First-principles data

| formula | symmetry | system | method | remark | result |
|---|---|---|---|---|---|
| Ag2ZnSiTe4 | I-4 | - | PET-OMat-S (machine-learned potential) | - | lowest optical phonon at the zone centre (negative if imaginary) 26.69 cm⁻¹ |
| Sn3PtS7Te | R3m | - | PBEsol | without LO-TO splitting | highest zone-center phonon frequency 333 cm⁻¹ |
| ZnSnO3 | Amm2 | - | PBE0+SOC | - | lowest optical phonon at the zone centre (negative if imaginary) 48.79 cm⁻¹ |
| Pb4MgSe5 | R-3m | - | HSE12 | - | theoretical band gap 0.85 eV |
| TiTa3Nb2C3 | P3m1 | - | r2SCAN | - | formation energy -0.69 eV per atom |
| Ni8Sn | I4/mmm | +3% (001) biaxial strain | HSE03 | doubtful: the cell isn't fully relaxed | net magnetic moment 0.67 μB per atom |
| Mg2Cu3Ge | R-3m | - | r2SCAN+SOC | - | formation energy -0.18 eV per atom |
| MgIn2SnAs4 | I-42m | at 0.5 GPa | MACE-MPA-0+D3(BJ) (machine-learned potential) | - | lowest optical phonon at the zone centre (negative if imaginary) 46.62 cm⁻¹ |
| Cu3N | Pm-3m | +1.5% uniaxial strain along [111] | r2SCAN | - | energy relative to the unstrained cell 0.533 meV/atom; uniaxial stress, positive in tension 0.850 GPa |
| Li2H6PtO6 | P-3 | -0.75% (0001) biaxial strain | B1WC | - | theoretical band gap 4.37 eV |
| Y3Zn2In | P4/mmm | - | HSE06 | - | volume 24.2 Å³ per atom |
| AuSb | P2_1/m | - | HSE06 | doubtful: it includes the strain energy of another functional's geometry | formation energy 0.02 eV per atom |